Crystal	System	Method	Remark	Nuclear quadrupole coupling constant C_Q of ⁷¹Ga [MHz]
non-crystalline InGaZnO₄	Ga atom (bonded to 4 O; 3.33 Å from the defect) at interstitial H (charge -1; as H on metal; nearest metals Zn at 1.6 Å, Ga at 1.8 Å, Ga at 2.7 Å, In at 3.1 Å and Ga at 3.3 Å)	HSE06 on r2SCAN geometries	such values missed their lab check; a learned potential made the glass; usually not the lowest form at this charge	7.3